Compound & Space group & Functional & Electronic density of states at the Fermi level N(E$_{F}$) [per eV per atom] \\
\hline
YZr2Ga9 & P4/mmm & DFT (r2SCAN) & 0.31 \\